clean Si(100)-p(2×2) asymmetric-dimer surface after addition of 13.5 F/nm², one impact of a neutral 25 eV Ar atom, incident along the normal, on a line that passes 1.99 Å from F 0.9 Å above the top and 1.23 Å from F 0.2 Å below the top, slab at 0 K, depths below the host's highest atom, negative above it; r2SCAN molecular dynamics (remark: one trajectory, not a mean); kinetic energy of the slab (at 32.7 fs) 6.32 eV; kinetic energy of the slab (at 40.5 fs) 7.45 eV; kinetic energy of the slab (at 89.6 fs) 7.68 eV; kinetic energy of the slab (at 161.6 fs) 7.89 eV; kinetic energy of the slab (at 215.6 fs) 7.87 eV; kinetic energy of the slab (at 269.6 fs) 6.47 eV
bare W(100), one impact of a neutral 15 eV He atom, incident along the normal, on a line that passes 0.19 Å from W 1.5 Å below the top and 0.21 Å from W 4.7 Å below the top, slab at 0 K, depths below the host's highest atom, negative above it; r2SCAN molecular dynamics (remark: one trajectory, not a mean); kinetic energy of the slab (at 79.3 fs) 0.32 eV
adsorbate-free Pt(111), one impact of a neutral 6.8 eV Xe atom, incidence angle 45° from the surface normal, impact parameters 0.70 and 1.57 Å to two top-layer Pt atoms, slab at 0 K, depth measured from the topmost host atom, positive inward; r2SCAN molecular dynamics (remark: one trajectory, not a mean); kinetic energy of the slab (at 129.4 fs) 0.87 eV; kinetic energy of the slab (at 141.4 fs) 1.83 eV; kinetic energy of the slab (at 201 fs) 1.41 eV; kinetic energy of the slab (at 230.1 fs) 1.09 eV; kinetic energy of the slab (at 259.1 fs) 1.08 eV; kinetic energy of the slab (at 317.6 fs) 1.41 eV
fluorinated (-111) surface of monoclinic HfO2 with 18.3 fluorine atoms per square nanometer, one impact of a neutral 35 eV Ar atom, incident along the normal, aimed at a point 0.1 Å from the highest Hf atom, on a line that passes 0.54 Å from F 1.8 Å above the top and 0.10 Å from Hf at the top, slab at 0 K, depths below the host's highest atom, negative above it; r2SCAN molecular dynamics (remark: one trajectory, not a mean); kinetic energy of the slab (at 36 fs) 15.24 eV; kinetic energy of the slab (at 49.5 fs) 18.82 eV; kinetic energy of the slab (at 78.9 fs) 12.88 eV; kinetic energy of the slab (at 106.6 fs) 9.40 eV; kinetic energy of the slab (at 146.3 fs) 8.88 eV; kinetic energy of the slab (at 172.2 fs) 9.61 eV